First-principles data

rhombohedral Ag1 Bi4 La1 S8 (R3m, #160); MVS; mean electron effective mass: 0.90 m_e
tetragonal B1 Cu1 Hg2 S4 (I-4, #82), +1.5% uniaxial deformation along [100], cell otherwise fixed; HSE12s; calculated smallest direct gap: 1.318 eV
trigonal Al1 C1 Ta1 Zr1 (P-3m1, #164); revTPSS; formation energy: -0.66 eV/atom
monoclinic Ba1 O6 Ta2 (C2/m, #12); DFT-HSE06 (remark: doubtful: it includes the strain energy of another functional's geometry); formation energy: -3.07 eV/atom
tetragonal Al3 As2 P1 (I-4m2, #119), +1% (001) biaxial strain; SG4; calculated smallest direct gap: 1.609 eV
MgScCu2 (Fm-3m); DFT-HSE06; elastic constant C44: 46.97 GPa; Poisson's ratio (Hill average): 0.301; longitudinal speed of sound in a polycrystal: 5.056 km/s; transverse speed of sound in a polycrystal: 2.696 km/s; elastic Debye temperature: 352.3 K
tetragonal Al2 Co3 Cu1 (P4mm, #99); DFT-HSE06 (remark: doubtful: it relaxed to a cell whose proportions differ from the given one's by over 8%); lowest optical phonon at the zone centre (negative if imaginary): 96.33 cm⁻¹
NiTi martensite, +2% uniaxial deformation along [100], cell otherwise fixed; TASK; density of states within about 0.2 eV of the Fermi level: 0.487 states/eV per atom; mean Fermi velocity: 2.962 10⁵ m/s
triclinic Br5 Cl1 In1 Sr2 Tl1 (P1, #1); evGW@r²SCAN; calculated band gap: 6.11 eV
CaMgTl2 (Fm-3m); MS0; volume: 25.8 Å³/atom
tetragonal Cu8 Ru1 (I4/mmm, #139), at p = 3 GPa; DFT-HSE06; volume: 11.9 Å³/atom
tetragonal Ni2 Si2 Ti1 (P4/mbm, #127), using the MoNi2Si2 cell parameters; DFT-HSE06 (remark: doubtful); net magnetic moment: 0.07 μB/atom
tetragonal Cd1 Rh5 (P4/mmm, #123), +2.4% [110] uniaxial strain; HSEsol; calculated band gap: 0.00 eV
monoclinic Cd4 Hg2 S3 Se2 Te1 (C2, #5), at p = 4 GPa; DFT-HSE06; longest distance from Cd to its first shell of neighbours: 2.741 Å; change in volume: -6.413 %
monoclinic Al2 S2 Se2 Zn1 (P2, #3); r²SCAN+D3(BJ); mean electron effective mass: 0.28 m_e
monoclinic Al2 Ga1 In1 P2 Sb2 (P2, #3), -1.2% (001) biaxial strain; M06; calculated smallest direct gap: 1.467 eV